crystal  space group  system  method  density of states N(E) averaged over approximately EF ± 0.4 eV [states/eV per atom]
IrRhNiAl3  No. 156  Zn substituting for Al (ZnAl) (next to 3 Ir, 2 Ni and 3 Rh), 1 in every 18 substituted  HSE  0.380